First-principles data

Task: estimate the r2SCAN+U+rVV10 result for monoclinic potassium strontium manganese iodide KSrMnI5 (C2/c, monoclinic).
Answer: first-neighbor distance r(Mn–I) 2.71 Å, first-neighbor distance r(Sr–I) 3.16 Å and first-neighbor distance r(K–I) 3.45 Å

Q: What does r2SCAN give for triclinic Al2 Cs2 Mo6 O24 Zr1 (P-1, triclinic)?
A: The n(Cs 5p) per atom summed over filled states is 6.0, the VBM-referenced center of mass of the occupied Cs 5p partial DOS is -5.52 eV, the n(Al 3p) per atom summed over filled states is 0.6, the VBM-referenced center of mass of the occupied Al 3p partial DOS is -4.20 eV, the n(Zr 4d) per atom summed over filled states is 1.7 and the VBM-referenced center of mass of the occupied Zr 4d partial DOS is -3.18 eV.

Q: What does r2SCAN give for Ca3Ir3Zn (Cmcm)?
A: The n(Ir 5d) per atom summed over filled states is 8.4, the centre of gravity of the occupied Ir 5d states with respect to the Fermi energy is -2.63 eV, the n(Zn 3d) per atom summed over filled states is 10 and the centre of gravity of the occupied Zn 3d states with respect to the Fermi energy is -7.29 eV.

Q: What does r2SCAN give for Lu6RuO12 (R-3)?
A: The N_5d(E_F) of Lu in states/(eV·Lu atom) is 0.037, the N_4f(E_F) of Lu in states/(eV·Lu atom) is 0.15, the N_4d(E_F) of Ru in states/(eV·Ru atom) is 1.91 and the N_2p(E_F) of O in states/(eV·O atom) is 0.50.

Task: estimate the r2SCAN result for monoclinic hafnium zirconium germanide Hf3Zr2Ge4 (P21/c, monoclinic).
Answer: N_5d(E_F) of Hf in states/(eV·Hf atom) 0.83, N_4d(E_F) of Zr in states/(eV·Zr atom) 0.83, N_4s(E_F) of Ge in states/(eV·Ge atom) 0.009 and N_4p(E_F) of Ge in states/(eV·Ge atom) 0.11

Q: What does r2SCAN give for cubic Ca-Pd-Au compound Ca2PdAu (Fm-3m, cubic)?
A: The real relative permittivity (n² − k²) at 633 nm is -13 and the Im(ε) at 633 nm is 10.

Q: What does r2SCAN shifted to the HSE06 gap give for monoclinic calcium bismuth indium oxide Ca2BiInO6 (P21/c, monoclinic)?
A: The calculated onset energy in excess of the band gap E_g is 0.23 eV, the direct absorption onset at α = 10 μm⁻¹ is 3.20 eV, the α_dir(589 nm) is 0.00 per μm and the ideal solar cell efficiency for a 0.5 μm thick absorber with direct absorption only is 6.6 %.

Task: estimate the r2SCAN result for Sr2Ir4SnGe3 (P-4m2).
Answer: n(Ir 5d) per atom summed over filled states 8.2, centre of gravity of the occupied Ir 5d states with respect to the Fermi energy -2.88 eV, n(Sn 5s) per atom summed over filled states 1.4, centre of gravity of the occupied Sn 5s states with respect to the Fermi energy -8.14 eV, n(Sn 5p) per atom summed over filled states 2.6 and centre of gravity of the occupied Sn 5p states with respect to the Fermi energy -3.93 eV

Q: What does r2SCAN give for monoclinic europium silver scandium sulfide EuAgScS3 (C2/m, monoclinic)?
A: The first-neighbor distance r(Ag–S) is 2.46 Å, the first-neighbor distance r(Sc–S) is 2.60 Å and the first-neighbor distance r(Eu–S) is 2.91 Å.

Task: estimate the r2SCAN result for orthorhombic calcium thallium nitride Ca7Tl3N2 (Cmmm, orthorhombic).
Answer: ε″ (interband, 3 eV) 6.7 and ε″ (interband, 5 eV) 4.7

Q: What does r2SCAN give for monoclinic francium thallium antimonide Fr2Tl3Sb (C2/c, monoclinic)?
A: The ρλ along the worst axis is 504 ×10⁻¹⁶ Ω m².

Q: What does r2SCAN+rVV10 give for KPbBeBr5 (C2/c)?
A: The VBM-referenced center of mass of the occupied Br 4p partial DOS is -1.86 eV.

Q: What does r2SCAN give for orthorhombic tantalum molybdenum boride TaMoB3 (Cmcm, orthorhombic)?
A: The average volume of tantalum atoms by Bader partitioning is 11.0 Å³, the average volume of molybdenum atoms by Bader partitioning is 12.8 Å³ and the average volume of boron atoms by Bader partitioning is 8.1 Å³.

Q: What does r2SCAN give for tetragonal Ca-La-Pt compound CaLa4Pt4 (I4/m, tetragonal)?
A: The formation energy per atom is -1.11 eV atom⁻¹.

Q: What does r2SCAN+rVV10 give for C8H10N4O2 (P21/c)?
A: The conduction-band density-of-states effective mass is 5.1 m₀, the effective conduction band density of states (300 K) is 2.9e+20 per cm³, the ΔE to next CB is 0.00 eV, the m_h* is 4.6 m₀, the valence band DOS mass is 8.0 m₀ and the effective DOS N_v (T = 300 K) is 5.7e+20 per cm³.

Q: What does r2SCAN give for Ta5Nb5Rh2 (C2/m)?
A: The electric field gradient V_zz at Rh is -3.27 ×10²¹ V/m² and the Rh quadrupolar asymmetry parameter η_Q is 0.50.

Task: estimate the r2SCAN result for the 119Sn Mössbauer spectrum of Sr4Sn4O11 (P1).
Answer: site-averaged isomer shift δ_IS (CaSnO3 or SnO2 reference) 0.63 mm/s

Task: estimate the r2SCAN result for tetragonal Ce-Zn compound CeZn11 (I41/amd, tetragonal).
Answer: absorption cross section per unit volume of a small sphere in water from 400 to 700 nm 9.1 μm²/μm³ and absorption cross section per unit volume of a small sphere in water from 700 to 1350 nm 3.0 μm²/μm³

Task: estimate the r2SCAN result for orthorhombic Sc-Pd-Pt-Zn compound Sc2PdPt2Zn (Ibam, orthorhombic).
Answer: modulus of the palladium nuclear quadrupole coupling e²Qq/h 53.8 MHz, highest Pd NQR frequency 16.0 MHz, electric field gradient V_zz at Zn 2.80 ×10²¹ V/m², Zn quadrupolar asymmetry parameter η_Q 0.41, modulus of the zinc nuclear quadrupole coupling e²Qq/h 8.27 MHz and highest Zn NQR frequency 2.41 MHz

Task: estimate the r2SCAN result for tetragonal Mg-Fe-Rh-Al compound MgFe2Rh4Al (P4/mmm, tetragonal).
Answer: formation energy per atom -0.60 eV atom⁻¹

Q: What does r2SCAN+U+rVV10 give for NiCo2O6 (Cmce)?
A: The Néel temperature is 19 K, the T_MF is 65 K, the Weiss temperature θ_W is -82 K, the bandwidth of spin-wave excitations is 32 meV, the maximum magnon velocity is 9.0 km/s and the magnon velocity (minimum) is 2.5 km/s.

Q: What does r2SCAN give for monoclinic In-Ga-Al compound InGa8Al2 (C2/m, monoclinic)?
A: The n(In 5s) per atom summed over filled states is 1.0, the centre of gravity of the occupied In 5s states with respect to the Fermi energy is -5.43 eV, the n(In 5p) per atom summed over filled states is 1.9, the centre of gravity of the occupied In 5p states with respect to the Fermi energy is -3.54 eV, the n(Ga 4s) per atom summed over filled states is 1.1 and the centre of gravity of the occupied Ga 4s states with respect to the Fermi energy is -5.88 eV.

Q: What does r2SCAN with spin–orbit coupling give for orthorhombic calcium magnesium titanium oxide CaMg2Ti2O7 (Cmc21, orthorhombic)?
A: The valence-band spin splitting is 13 meV and the energy separation of the spin-split conduction bands is 0.00 meV.

Task: estimate the r2SCAN+U result for cubic radium plutonium tin oxide Ra2PuSnO6 (Fm-3m, cubic).
Answer: calculated electronic band gap 1.63 eV

Task: estimate the r2SCAN result for tetragonal Ni-Ir compound Ni5Ir4 (I4/mmm, tetragonal).
Answer: mean atomic volume 12.3 A^3/atom

Q: What does r2SCAN give for hexagonal Sc-Ru-Rh-Ga compound Sc3Ru2RhGa3 (P-62m, hexagonal)?
A: The L* value is 75, the color coordinate a* is 1, the CIE 1976 b* coordinate is -2 and the colour coordinate C* (CIELAB) is 2.

Q: What does r2SCAN give for monoclinic C1 P2 S3 Sc6 (C2/m, monoclinic)?
A: The calculated electronic band gap is 0.00 eV.

Q: What does r2SCAN+U give for Ge3MoF9 (Cc)?
A: The average volume of germanium atoms by Bader partitioning is 20.8 Å³, the average volume of molybdenum atoms by Bader partitioning is 13.2 Å³ and the average volume of fluorine atoms by Bader partitioning is 15.8 Å³.

Q: What does r2SCAN give for Ti3TaN (Pm-3m)?
A: The DOS at the Fermi level is 0.52 per eV per atom.

Task: estimate the r2SCAN result for hexagonal yttrium germanide Y2Ge (P-62m, hexagonal).
Answer: bulk elastic modulus 69 GPa

Q: What does r2SCAN+U+rVV10 give for monoclinic Co1 H2 O2 (C2/m, monoclinic)?
A: The mean atomic volume is 7.9 A^3/atom.

Task: estimate the r2SCAN+rVV10 result for cubic silver hafnium sulfide Ag3HfS4 (P-43m, cubic).
Answer: reflectance (λ = 450 nm) 17 %, reflectance (λ = 550 nm) 14 %, reflectance (λ = 633 nm) 9 % and reflectance (λ = 650 nm) 9 %